compound; space group; system; theory; remark; result
ScAl7N8; Cm; Mo on Al's site, an ordered alloy, on the 2a site with 4 N neighbours at a mean 1.91 Å; r²SCAN; -; "distance from the Mo atom to its nearest neighbour, N (charge 0) 2.05 Å; displacement of the Mo atom from the lattice site (charge 0) 0.28 Å; distance from the Mo atom to its nearest neighbour, N (charge -1) 2.13 Å; displacement of the Mo atom from the lattice site (charge -1) 0.23 Å; distance from the Mo atom to its nearest neighbour, N (charge -2) 2.08 Å; displacement of the Mo atom from the lattice site (charge -2) 0.32 Å"
the gas-phase dissociation ReO2Cl3 → ReOCl3 + O; -; -; r2SCAN-D4//ωB97X-D3(BJ); not checked against measurements; bond dissociation energy at 0 K 4.93 eV
initially clean, siloxane-terminated α-quartz SiO₂(0001) surface after adsorption of 2.8 HF molecules per nm²; -; 1.44 nm² surface cell; r2SCAN+rVV10; "a rebuilt layer, which a real surface needn't reach; from a provisional projection"; "mean ICOHP of the intact back bonds to Si before the modification (surface O bonded to 1 H of the added atoms) -8.95 eV; mean ICOHP of the intact back bonds to Si after the modification (surface O bonded to 1 H of the added atoms) -9.50 eV"
amorphous InGaZnO4 of low density (5.53 g/cm³); -; "O atom (bonded to 1 In, 2 Ga and 1 Zn; 3.83 Å from the defect) at interstitial H (charge +1; as a hydroxyl; nearest metals In at 2.6 Å, In at 2.6 Å, Zn at 2.8 Å, Ga at 3.0 Å and Ga at 3.0 Å)"; r²SCAN; "not checked against measurements; a learned potential made the glass; without the cell's charged background, about 0.2 eV higher per unit of positive charge; with the core hole its sign may differ"; "initial-state O 1s binding-energy shift (relative to its element's mean in the defect-free film) 0.40 eV; initial-state O 1s binding-energy shift (relative to the same atom without the defect) 0.06 eV"
hydroxylated MgO(111), with 13.1 bridging OH per nm²; -; "reaction O-Mg(C5H5)* + H2O → O-Mg(OH)* + CpH (co-reactant's ligand exchange; following O-H* + MgCp2 → O-Mg(C5H5)* + CpH; the grafted Mg is bonded to one O and two OH of the surface), 0.91 nm² cell"; r2SCAN+rVV10; -; length of the new Mg-O bond in the product 1.84 Å
the aqueous cleavage of the Si-Si bond of Si(OH)F2-SiH3 (a cluster model of silicon) by F⁻; -; 3 further explicit waters, etchant at 1 mol/L, associative path; ωB97M-V/C-PCM//B3LYP-D4; this method missed its lab check; "Gibbs energy of the reactant complex relative to the separated reactants (25 °C) 10.1 kJ/mol; Gibbs energy of the first intermediate relative to the separated reactants (adduct, 25 °C) -14.1 kJ/mol; Gibbs energy of the second transition state relative to the separated reactants (Si-Si breaks, 25 °C) 52.4 kJ/mol; Gibbs energy of the second intermediate relative to the separated reactants (with the bond broken and a new group on the center, 25 °C) 35.5 kJ/mol; Gibbs energy of the third transition state relative to the separated reactants (2 H transfers, 25 °C) 35.8 kJ/mol; Gibbs energy of the product complex relative to the separated reactants (25 °C) -128.8 kJ/mol"
reaction of HCl with Si(NH₂)₄ in water to give NH₃ and SiCl(NH₂)₃; -; undissociated solutes at 1 mol L⁻¹ in pure water, no explicit solvent molecules; LC-ωPBE-D3(BJ)/SMD//B3LYP-D4; checked against only a few measurements; Gibbs energy of reaction at 25 °C -56.0 kJ/mol
glassy HfO₂; -; one He atom, in one cell's bottleneck window, ringed by 4 hafnium and 4 oxygen atoms, centered 1.2 Å from the nearest atom of the unperturbed matrix, closest approach 2.06 Å between helium and hafnium; r2SCAN on r2SCAN+rVV10 geometries; "not checked against measurements; a learned potential made the glass; bonds of the glass change"; "barrier to permeation (highest point of the easiest path through the glass, relative to the free gas) 2.01 eV; barrier to diffusion (highest point of the easiest path through the glass, relative to the lowest site) 1.76 eV"
Al(CH3CH(CH2)CH3)(Me-amd) adsorbed on Al/Ni-terminated NiAl(110); -; Me-amd: N,N'-dimethylacetamidinate; RPBE//rev-vdW-DF2; the same calculation in rev-vdW-DF2 missed its lab check; formation energy (against Al(s), CH4(g), NH3(g) and H2(g)) 7.23 eV
Al vacancy at the C15-Al₂La(100) surface with La termination; -; unreconstructed, termination with the lowest surface energy; RPBE; "not checked against measurements; its lowest form is La vacancy plus La on Al's site; uses lower magnetic states in which it wasn't relaxed; this ideal face wouldn't be stable in equilibrium"; effective formation energy (against the bulk, stoichiometric crystal at 300 °C) 0.17 eV
formation of RuH(SiH₃)(CO)₃ from Ru(CO)₃ and SiH₄ by gas-phase oxidative addition; -; -; PW6B95-D3(BJ)//ωB97X-D3(BJ); the same calculation in ωB97M-V missed its lab check on transition metals' reaction enthalpies; reaction enthalpy at 298 K -152.3 kJ/mol
interstitial H at the coincidence interface of C54 TiSi2(001) with Si-terminated 3C-SiC(111); -; one solute atom in 0.59 nm², cells matched 3:7 at the surfaces, in-plane twist 10.7°, SiC strains 1.6% and 1%, abc setting ordered shortest to longest; r²SCAN; "this method missed its lab check; an idealized interface, with no sites tried inside the SiC; includes a transfer of charge that parted faces wouldn't have"; "Rice-Wang change in the work of separation per solute atom (negative if embrittling) (solute on the SiC fracture surface) -1.78 eV; change in the work of separation per area (solute on the SiC fracture surface) -0.48 J/m²"
an isolated pair of neutral Mo and Bi atoms; -; lowest electronic state found, the interaction energy over the bare nuclei's repulsion; scalar-relativistic r2SCAN; not checked against measurements; "screening function (0.4 Å apart) 0.0632; screening function (0.45 Å apart) 0.0497; screening function (0.5 Å apart) 0.0397; screening function (0.6 Å apart) 0.0265; screening function (0.7 Å apart) 0.0181; screening function (0.8 Å apart) 0.0123"
CH₂CHCHCH₂ adlayer on the Rh(211) surface; -; surface cell area 1.07 nm²; optB88-vdW//rev-vdW-DF2; "at best metastable in rev-vdW-DF2; a forced packing, past saturation"; mean adsorption energy per adsorbate (negative if bound) (4.7 per nm²) -1.35 eV
tetragonal PtTl₂; I4/mcm; r²SCAN geometry; r2SCAN with spin–orbit coupling + Boltzmann transport with a constant relaxation time; "the same calculation in r2SCAN missed its lab check on Hall coefficients for a constant mean free path; a component's sign depends on the scattering that is assumed"; "ordinary weak-field Hall coefficient at 295 K (negative if electron-like) (field along a) 2.92 ×10⁻¹⁰ m³/C; ordinary weak-field Hall coefficient at 295 K (negative if electron-like) (field along c) -1.31 ×10⁻¹⁰ m³/C; ordinary weak-field Hall coefficient at 295 K (negative if electron-like) (averaged over directions) 1.51 ×10⁻¹⁰ m³/C"
amorphous indium gallium zinc oxide with an atomic ratio of In:Ga:Zn = 2:1:2; -; "O atom (neighbours Zn at 1.92 Å (which has 4 O), Zn at 1.94 Å (4 O), In at 2.01 Å (4 O); 3.12 Å from the defect) at an O vacancy (charge +2; the missing O was bonded to 3 In; nearest metals In at 2.5 Å, In at 2.5 Å, In at 2.5 Å, In at 3.3 Å and Zn at 3.4 Å)"; r2SCAN with a full core hole; "such values missed their lab check; a learned potential made the glass; includes a lasting rearrangement of the glass"; "shift of the onset of the O K-edge absorption (relative to the same atom without the defect) -1.22 eV; shift of the centroid of the O K-edge absorption (relative to the same atom without the defect) -0.03 eV"